DFT results

- tetragonal terbium phosphate, O self-interstitial (O_i): r²SCAN with HSE06 band edges zero-phonon line energy E_ZPL for capture of an electron by the defect with charge -1 4.00 eV, relaxation energy for electron capture in charge state -1 2.14 eV, average vibrational quantum for electron capture by a centre of charge -1 78 meV, Huang–Rhys factor (lower bound) for electron capture in the -1 charge state 27.5, classical barrier for electron capture by multiphonon emission at a center of charge -1 0.40 eV, E_em (radiative e⁻ capture, initial charge -1) 1.86 eV
- BiSiTe3 [R-3], Si vacancy: r²SCAN+rVV10 with HSE06 band edges (remark: further charges may be stable) zero-phonon line energy E_ZPL for capture of a hole by the defect with charge -3 1.05 eV, reorganisation energy λ for hole capture by a centre of charge -3 0.18 eV, average phonon energy ⟨ħω⟩ for hole trapping at a defect of charge -3 13 meV, Huang–Rhys factor S (lower bound, hole capture, q = -3) 13.8, crossing-point barrier for nonradiative multiphonon hole capture by the center in charge state -3 1.07 eV, free-to-bound emission peak (radiative hole capture, initial q = -3) 0.87 eV